Calculated properties

ordered Ta0.75Nb0.25C (space group No. 12), +3% biaxial strain in (001), no Poisson relaxation by DFT-r2SCAN → ⟨dNN⟩ 2.244 Å, minimum distance from Ta to its nearest neighbors 2.237 Å, largest Ta–ligand distance in the first coordination shell 2.295 Å
Cd7S3Se2Te2 (space group No. 44) by SevenNet-l3i5 (machine-learned potential) → heat of formation -0.57 eV atom⁻¹
AlN (aluminium nitride) (space group No. 194) by PET-MAD-S 1.6 (machine-learned potential) → heat of formation -1.34 eV atom⁻¹; vs measured: AlN (hexagonal, P63mc): formation enthalpy -318 kJ/mol, or -1.648 eV/atom (298 K)
TaHfCN (space group No. 160) by DFT-PBE → D(E) averaged from about 0.2 eV below to about 0.2 eV above EF 0.293 states/eV per atom, ⟨vF⟩ 7.766 10⁵ m/s
MoMnN (space group P2/c) by DFT-PBE → magnetic moment per atom 0.68 μ_B/atom
SnO (tin(II) oxide) (space group No. 36) by r2SCAN+rVV10 → electron effective mass m* 0.29 m₀
Li2ZrN2 (lithium zirconium nitride) (space group No. 164) by HSE06@PBE → calculated smallest direct gap 3.707 eV
KLiNb2Se4 (space group P-3m1) by DFT-PBEsol → V/N 19.9 Å³ per atom
AgAuBi2 (space group No. 71) by DFT-PBE → lowest Γ-point phonon frequency excluding acoustic modes (imaginary reported as negative) 23.86 cm-1
AuCoAs (space group P-62m), at 7.5 GPa by DFT-r2SCAN → magnetic moment per atom 0.52 μ_B/atom
ordered Ge0.75Si0.25 (space group No. 160) by PET-OMat-S (machine-learned potential) → heat of formation 0.02 eV atom⁻¹
Li4H3O3I (space group No. 11) by DFT-PBE → θD^el 267.8 K
AgCu2Al (space group No. 160), at 4.5 GPa by DFT-r2SCAN → lattice parameter a 4.207 Å, length of lattice vector c 20.72 Å, density 8.217 g/cm^3, ⟨dNN⟩ 2.511 Å, minimum distance from Cu to its nearest neighbors 2.410 Å, largest Cu–ligand distance in the first coordination shell 3.091 Å
K3P (space group P63/mmc), on the lattice of K3As by DFT-PBE → bulk modulus B0 10 GPa
BaSrHfTiO6 (space group No. 47), (001) in-plane biaxial strain of +1% by DFT-PBE → lattice parameter a 4.150 Å, unit-cell edge length b 5.822 Å, length of lattice vector c 5.731 Å, density 6.563 g/cm^3, ⟨dNN⟩ 2.188 Å, minimum distance from Hf to its nearest neighbors 2.075 Å
MgCd2O3 (space group P-3m1), +2% biaxial strain in the (0001) plane by DFT-PBE → strain perpendicular to the (0001) plane -1.553 %
Ti3P-type Ta3Si, uniaxial strain ∥ [001]: +1.6% by DFT-r2SCAN → avg. transverse strain εT -0.465 %
Fe2PtNi (space group No. 65), uniaxial strain ∥ [001]: -3% by DFT (LDA) → magnetic moment per atom 1.55 μ_B/atom
Y3LuO6 (space group Cm) by DFT-PBE → heat of formation -3.56 eV atom⁻¹
Nb5Si3 (pentaniobium trisilicide) (space group No. 140), +3% biaxial strain in (001), no Poisson relaxation by DFT-PBEsol → D(E) averaged from about 0.4 eV below to about 0.4 eV above EF 0.457 states/eV per atom, ΔE vs. the undeformed cell 41.01 meV/atom, average in-plane stress (tensile positive) 13.18 GPa
Mn2SbPb (space group No. 187) by PET-OMat-S (machine-learned potential) → lowest Γ-point phonon frequency excluding acoustic modes (imaginary reported as negative) 93.99 cm-1
Bi2Sb2SeTe5, sheet, uniaxial strain εxx = +0.75%, x ∥ shortest lattice vector by HSE06+D3(BJ) → conduction band minimum below the vacuum level 4.38 eV
RhIrO4 (space group No. 65), +2.25% shear, axes [100] and [001] by LAK → D(E) averaged from about 0.2 eV below to about 0.2 eV above EF 0.512 states/eV per atom
Nb2CN (space group Pmmm), +0.75% uniaxial strain along [010] by DFT-PBE → largest C–ligand distance in the first coordination shell 2.233 Å, avg. transverse strain εT -0.187 %